Computed values

With PET-OMAD-S (machine-learned potential), we obtain for monoclinic Sc4N2Se3 [C2/m, no. 12] a heat of formation of -1.81 eV/atom. With r2SCAN meta-GGA, we obtain for monoclinic MgZn3Cd2S2Se4 [Cm, no. 8] a heat of formation of -0.94 eV/atom. With MACE-MPA-0 (machine-learned potential), we obtain for B6AlInSb6As2 [Fmm2] a heat of formation of 0.25 eV/atom. Calculations on monoclinic cesium tetrafluoroantimonate(III) [C2, no. 5] with HSE06 hybrid DFT yield a heat of formation of -2.61 eV/atom. With r2SCAN meta-GGA, we obtain for alpha-quartz SiO2 [P3221] a heat of formation of -3.06 eV/atom. Measurements on SiO2 (P3221) find a formation enthalpy of -911 kJ/mol (α-quartz, 298 K). With DFT-LDA, we obtain for a 2D form of orthorhombic CdSn2S3 [Imm2, no. 44] (layer number N = 1) (remark: doubtful: it relaxed to a cell whose proportions differ from the given one's by over 8%) a heat of formation of -0.52 eV/atom. Calculations on monoclinic CsAsH [C2/m, no. 12] with MS0 (remark: doubtful: it includes the strain energy of another functional's geometry) yield a heat of formation of -0.40 eV/atom. Calculations on ScNi2B2C [I4/mmm] with HSE06 hybrid DFT (remark: doubtful: it includes the strain energy of another functional's geometry) yield a heat of formation of -0.49 eV/atom. With HSE06 hybrid DFT, we obtain for monoclinic Sc5MoN6 [C2/m, no. 12] (remark: doubtful: it includes the strain energy of another functional's geometry) a heat of formation of -1.76 eV/atom. Calculations on orthorhombic Ca2BN2F [Pnma, no. 62] with PET-MAD-S 1.6 (machine-learned potential) yield a heat of formation of -2.13 eV/atom. Calculations on a 2D form of rhombohedral sodium hexachlorozirconate [R-3, no. 148] (layer number N = 1) with DFT-LDA (remark: doubtful: it includes the strain energy of another functional's geometry) yield a heat of formation of -1.99 eV/atom. With MACE-MPA-0 (machine-learned potential), we obtain for tetragonal La2Hf2O5Se2 [I4/mmm, no. 139] a heat of formation of -3.25 eV/atom. With r2SCAN+SOC, we obtain for orthorhombic Sr3AsBi [Pmmn, no. 59] (remark: doubtful: it includes the strain energy of another functional's geometry) a heat of formation of -1.23 eV/atom. Calculations on tetragonal Hf4NiAl [P4/mcc, no. 124] with DFT-LDA (remark: doubtful: it includes the strain energy of another functional's geometry) yield a heat of formation of -0.27 eV/atom. With DFT-LDA, we obtain for tetragonal MoPt8 [I4/mmm, no. 139] (remark: doubtful: it includes the strain energy of another functional's geometry) a heat of formation of -0.18 eV/atom. Calculations on rhombohedral zirconium diselenide [R-3m, no. 166] with vdW-DF-cx (remark: doubtful: it includes the strain energy of another functional's geometry) yield a heat of formation of -1.42 eV/atom. Calculations on monoclinic Ti3Cu2Al4 [C2/m, no. 12] with DFT (PBEsol) yield a heat of formation of -0.36 eV/atom. With rev-vdW-DF2, we obtain for a 2D form of monoclinic HfPt2S2Se4 [C2/m, no. 12] (layer number N = 1) a heat of formation of -0.70 eV/atom. Calculations on Pb2HgF6 [Immm] with HSE06 hybrid DFT yield a heat of formation of -2.10 eV/atom. With HSE06 hybrid DFT, we obtain for hexagonal GdNiAl [P-62m, no. 189] (remark: doubtful: it includes the strain energy of another functional's geometry) a heat of formation of -0.55 eV/atom. With SCAN+rVV10, we obtain for monoclinic TiIrZn2 [P21/m, no. 11] (remark: doubtful: it includes the strain energy of another functional's geometry) a heat of formation of -0.54 eV/atom. Calculations on mullite-type Bi2Al4O9 with WC (remark: doubtful: it includes the strain energy of another functional's geometry) yield a heat of formation of -2.47 eV/atom. With PET-OMAD-S (machine-learned potential), we obtain for Pt4Pd4Zn [I4/mmm] a heat of formation of -0.16 eV/atom. With MACE-MPA-0 (machine-learned potential), we obtain for BaPd4Ge4 [I4/m] a heat of formation of -0.51 eV/atom.